| crystal | symmetry | case | functional | remark | result |
|---|---|---|---|---|---|
| an extra Sn atom in amorphous Al2O3 | - | charge +2, mean over cells' lowest sites | DFT-r2SCAN | this method missed its lab check; a learned potential made the glass | shortest Sn–X distance (X = any atom) 2.06 Å |
| Co | P6_3/mmc | tin on the cobalt site at the prism-plane a-type edge dislocation, dislocation with 1/3⟨11-20⟩ Burgers vector on the (1-100) slip plane, line sense along [0001], supercell length 8.2 Å per defect along the line | RPBE | - | shortest interatomic distance to Sn in the bulk crystal 2.61 Å; Löwdin charge of Sn in the bulk -0.68 e; Hirshfeld μ(Sn), bulk site 0.11 μ_B |
| Al | Fm-3m | Sn substituting for Al at the unstable stacking fault for 1/6[11-2] slip on (111) | DFT-r2SCAN | - | nearest-neighbor distance of Sn on the site nearest the fault plane 2.873 Å; Sn nearest-neighbour distance far from the fault plane 2.899 Å; V_rel (far from the fault) 10.8 Å3 |
| Si | Fd-3m | Sn on Si's site at the Lomer edge dislocation, Burgers vector 1/2⟨110⟩, line along ⟨110⟩, glide plane (001), core structure: 5/7 ring, one defect per 15.4 Å of line | DFT-r2SCAN | the crystal between the cell's cores is strongly sheared | distance between Sn and its closest neighboring atom at the core, charge 0 2.61 Å; q_Löwdin(Sn) at the dislocation core, defect charge q = 0 0.16 e; distance from the dislocation core center to the most stable site, q = 0 3.0 Å; excess Voronoi volume, in the undecorated dislocation core, of the lowest-energy site for defect charge 0 20.7 % |
| an extra Sn atom in amorphous InGaZnO4 | - | charge +4, mean over cells' lowest sites | DFT-r2SCAN | this method missed its lab check; a learned potential made the glass | shortest Sn–X distance (X = any atom) 1.96 Å |
| Mo | Im-3m | tin replacing molybdenum at the 71-degree mixed (1/2)⟨111⟩ dislocation, slip vector 1/2⟨111⟩ on (110), line sense along ⟨111⟩, one defect per 8.1 Å of dislocation length | DFT-PBEsol | - | shortest interatomic distance to Sn in the bulk crystal 2.77 Å; Löwdin charge of Sn in the bulk -0.36 e |